{"compound": "trigonal Li2Co12Ni7", "space_group": "P-3m1, trigonal", "method": "r2SCAN", "mass density [g/cm³]": 8.33, "E_hull (compound itself excluded from the hull) [meV/atom]": 34, "E_coh per atom [eV atom⁻¹]": 4.39, "electronic DOS g(EF) [per eV per atom]": 0.61}
{"compound": "orthorhombic YCoAl2", "space_group": "Cmcm, orthorhombic", "method": "r2SCAN", "incompressibility [GPa]": 95}
{"compound": "Bi4Nb3O12Cl3", "space_group": "P1", "method": "r²SCAN+D4", "volume per atom [Å³/atom]": 16.0}
{"compound": "Sn(SeO3)2", "space_group": "P-3", "method": "r²SCAN+rVV10", "EST(h⁺) [eV]": 0.59, "depth of the hole polaron level [eV]": 1.48}
{"compound": "cubic Ni4Ga3Ge", "space_group": "Im-3m, cubic", "method": "r2SCAN", "heat of formation [eV atom⁻¹]": -0.27}
{"compound": "alpha-PbO", "space_group": "P4/nmm", "observed": "formation enthalpy = -217.3 kJ/mol (litharge, 298 K)", "method": "vdW-DF-cx", "heat of formation [eV atom⁻¹]": -1.14}
{"compound": "monoclinic Be2Si3CN4", "space_group": "P2_1, monoclinic", "method": "r2SCAN", "me* [m0]": 0.53}
{"compound": "monoclinic LiMgZnBeScSe5", "space_group": "Pc, monoclinic", "method": "r2SCAN", "heat of formation [eV atom⁻¹]": -1.34}
{"compound": "(3-1-21)-oriented rhombohedral Zr6SiBr12 surface", "space_group": "R-3, rhombohedral", "method": "r²SCAN+rVV10", "surface energy per unit area [J/m²]": 0.29}
{"compound": "rhombohedral ScSbO3", "space_group": "R-3, rhombohedral", "method": "r²SCAN+rVV10", "magnetic moment per atom [μB/atom]": 0.00}
{"compound": "tetragonal Ba2CuHfPO3", "space_group": "P4/nmm, tetragonal", "method": "r²SCAN+rVV10", "magnetic moment per atom [μB/atom]": 0.00}
{"compound": "Ge3SiTe4", "space_group": "Pmn21", "method": "HSE06 with spin-orbit coupling", "difference between the direct and fundamental band gaps (HSE06+SOC) [eV]": 0.08, "SOC-induced band gap narrowing (HSE06) [eV]": 0.12}